[r2SCAN+rVV10] LaRaCl₄ [C2/c]: visible transmittance T_vis at a film thickness of 10 nm = 83 %, hyperbolic spectral bandwidth Δ(ħω) = 0.87 eV, mean ε2 over 800–2500 nm (interband only, no Drude term) = 0.38
[r²SCAN] Ca2AlO3F [P4/nmm]: ab-plane effective electron mass = 0.59 m0, effective mass of electrons along the crystallographic c axis = 1.2 m0
[r²SCAN] Ba₅Si₃ [P4/ncc]: intraband plasma frequency = 1.27 eV, v_F,rms = 2.50 ×10⁵ m/s, product of electrical resistivity ρ and carrier mean free path λ = 80.5 ×10⁻¹⁶ Ω m², lowest Drude plasma frequency = 0.71 eV, ω_p,max = 1.47 eV, product of bulk resistivity and mean free path (ρ_0λ) along the optimal axis = 60.4 ×10⁻¹⁶ Ω m²
[r2SCAN+rVV10] BiY₂ [P4/nmm]: total spin magnetic moment with spin-orbit coupling = 0.34 μB per formula unit
[r²SCAN] NiCu₂S₃ [Cc]: bulk modulus B = 90 GPa
[r2SCAN+U] CuS2O7 [P-1]: maximum spin moment within an atomic sphere = 0.78 μ_B
[r2SCAN+U] Mn₂La₃Sb₃O₁₄ [R-3m]: ab-plane hole mass = 11 m0, hole effective mass along the c axis = 4.1 m0
[r²SCAN] SnKCs₂F₈ [P2/m]: occupation n_5p per Cs atom = 5.9, normalized first moment of the occupied Cs 5p projected density of states about the VBM = -4.37 eV, occupation n_3p per K atom = 6.0, normalized first moment of the occupied K 3p projected density of states about the VBM = -9.76 eV, occupation n_5s per Sn atom = 0.5, normalized first moment of the occupied Sn 5s projected density of states about the VBM = -5.01 eV
[r²SCAN] SnTlSrNa [F-43m]: mean Bader atomic volume of sodium = 10.3 Å^3, mean Bader atomic volume of strontium = 21.0 Å^3, mean Bader atomic volume of thallium = 39.6 Å^3, mean Bader atomic volume of tin = 50.2 Å^3
[r2SCAN+U+rVV10] GaCu₂Cl₆ [C2/m]: energy above hull (E_hull) = 46 meV atom⁻¹, theoretical density = 3.15 g/cm3
[r²SCAN] CaSrSi [P4/nmm]: n-type DOS effective mass = 0.75 m0, conduction band effective density of states N_c at 300 K = 1.6e+19 cm⁻³, energy offset of the second conduction band from the first = 0.00 eV, hole mass = 0.96 m0, density-of-states mass m_d* for holes = 2.0 m0, effective density of states in the valence band at 300 K = 7.3e+19 cm⁻³
[r²SCAN] In₂Pd₂Sr [Pnma]: average volume per atom = 23.3 Å^3/atom
[r2SCAN+rVV10] C14H10BrN3O3S [P-1]: electron effective mass at 13° from [1−10] = 2.6 m0, m_e* (27° from a*) = 8.8 m0, conduction-band effective mass at 2° from the c axis = 37 m0
[r2SCAN+U+rVV10] Mn₅CoO₁₂ [C2/m]: average on-site plus induced spin moment μ_s per Co = 1 μ_B
[r²SCAN] GaInAu₂Sr [I-4m2]: Fermi-level density of states = 0.48 per eV per atom
[r2SCAN+U] Cs₂MnAsO₇C [P2₁/m]: total magnetic moment per atom = 0.00 Bohr magnetons per atom